Simulation summary

InAu7Ge2 in I4/mmm, (100) facet, thickness t = 6.5 Å by DFT (PBEsol) => density of states within about 0.2 eV of the Fermi level 0.428 states/eV per atom
MnBiO4 in Cmmm, (010) facet, thickness t = 13.5 Å by DFT (PBEsol) => density of states within about 0.2 eV of the Fermi level 0.300 states/eV per atom, spin polarisation near the Fermi level 27.20 %, largest spin moment on one atom 2.690 μB
Mg4In3 in P63/m, (0001) facet, thickness t = 5.3 Å by HISS => density of states within about 0.2 eV of the Fermi level 0.481 states/eV per atom
LaCoBN in P4/nmm, (100) facet, thickness t = 16.6 Å by HSEsol+SOC => density of states within about 0.2 eV of the Fermi level 0.170 states/eV per atom